Calculated properties

PBEsol gives MnFe8Pt2Pd (Amm2) (remark: not the ground state; without LO-TO splitting) a maximum zone-center phonon frequency (no LO-TO splitting) of 290 cm-1.
PBEsol predicts that Rb₂TeSeS₄ (P1) (uniaxial [001] strain of +2.4%, laterally clamped) has a hole conductivity effective mass (directional harmonic mean) of 1.623 m₀, a strain energy per atom of 1.118 meV atom⁻¹ and an axial stress under uniaxial loading (tensile positive) of 0.475 GPa.